First-principles data

orthorhombic InBr (010)/tetragonal GeO2 (100) heterostructure by r²SCAN+rVV10 with HSE06 band edges → valence offset (film less substrate) 3.77 eV, conduction offset (film less substrate) 1.33 eV
perovskite CaSnO3 (001)/cubic BaSnO3 (110) heterostructure by r²SCAN+rVV10 with HSE06 band edges (remark: this method missed its lab check) → valence offset (film less substrate) -0.03 eV, conduction offset (film less substrate) 1.60 eV
cubic Mg3NF3 (100)/rock-salt NiO (100) heterostructure by r²SCAN+rVV10 with HSE06 band edges → valence offset (film less substrate) 0.06 eV, conduction offset (film less substrate) 0.91 eV
chalcopyrite AgAlTe2 (103)/chalcopyrite AgGaTe2 (103) heterostructure, fit 3 by r²SCAN+rVV10 (remark: not checked against measurements) → valence offset (film less substrate) -0.26 eV, conduction offset (film less substrate) 0.71 eV
F-43m TaRuSb(110) on P63/mmc BN(0001) by r²SCAN+rVV10 with HSE06 band edges → valence offset (film less substrate) 2.66 eV, conduction offset (film less substrate) -1.61 eV
fluorite CaF2 (110)/pyrochlore Ca2Ta2O7 (110) heterostructure by r²SCAN+rVV10 with HSE06 band edges → valence offset (film less substrate) -3.57 eV, conduction offset (film less substrate) 2.21 eV
InSe (0001) (P-6m2)/cubic RbBr (100) heterostructure by r²SCAN+rVV10 with HSE06 band edges → valence offset (film less substrate) 0.95 eV, conduction offset (film less substrate) -3.31 eV
R-3c LaAlO3(11-20) on Ia-3 Y2O3(110) by r²SCAN+rVV10 with HSE06 band edges → valence offset (film less substrate) 0.23 eV, conduction offset (film less substrate) -0.21 eV
rhombohedral Al2O3 (01-12)/tetragonal ZnF2 (100) heterostructure by r²SCAN+rVV10 with HSE06 band edges → valence offset (film less substrate) 1.03 eV, conduction offset (film less substrate) 3.07 eV
Pca21 CoAsS(010) on Pnma CaZrO3(010) by r²SCAN+rVV10 with HSE06 band edges → valence offset (film less substrate) 1.36 eV, conduction offset (film less substrate) -2.48 eV
cubic InP (110)/orthorhombic Y3TaO7 (100) heterostructure by r²SCAN+rVV10 with HSE06 band edges → valence offset (film less substrate) 1.99 eV, conduction offset (film less substrate) -1.69 eV
cubic SrTiO3 (100)/tetragonal Cu2ZnGeSe4 (001) heterostructure by r²SCAN+rVV10 with HSE06 band edges → valence offset (film less substrate) -1.92 eV, conduction offset (film less substrate) 0.62 eV
Pm-3m SrTiO3(110) on Cmce P(010) by r²SCAN+rVV10 with HSE06 band edges → valence offset (film less substrate) -3.17 eV, conduction offset (film less substrate) -0.23 eV
F-43m InAs(110) on Fm-3m K2O(110) by r²SCAN+rVV10 with HSE06 band edges → valence offset (film less substrate) 1.64 eV, conduction offset (film less substrate) -1.29 eV
P21/c Sr2B2O5(001) on Pnma YCrO3(100) by r²SCAN+rVV10 with HSE06 band edges → valence offset (film less substrate) -0.75 eV, conduction offset (film less substrate) 0.98 eV
tetragonal Bi2O2Se (103)/cubic AlAs (110) heterostructure by r²SCAN+rVV10 with HSE06 band edges → valence offset (film less substrate) -0.61 eV